First-principles data

adsorbed Ti atom on Si/Ti-terminated TiSi(010) (FeB type), ideal, unreconstructed surface; PBEsol (remark: the same calculation in r2SCAN missed its lab check on pure metals' adatoms; its lowest form is Ti on Si's site plus Si adatom; may not be converged with the cell's size; uses lower magnetic states in which it wasn't relaxed; this ideal face wouldn't be stable in equilibrium); energy barrier to migration parallel to [001] 1.80 eV; Q∥ (E_f + Em) for diffusion parallel to [001], stoichiometric crystal at 300 °C 2.74 eV; E‡ for migration parallel to [001], relative to the unreconstructed defect configuration 1.09 eV
pair of neutral B and Al atoms in vacuum, lowest-lying electronic state obtained; scalar-relativistic r²SCAN; highest occupied molecular orbital energy at a separation of 0.7 Å -6.22 eV; highest occupied molecular orbital energy at a separation of 0.8 Å -6.14 eV; highest occupied molecular orbital energy at a separation of 0.9 Å -6.15 eV; highest occupied molecular orbital energy at a separation of 1 Å -6.11 eV; highest occupied molecular orbital energy at a separation of 1.1 Å -5.66 eV; highest occupied molecular orbital energy at a separation of 1.2 Å -5.22 eV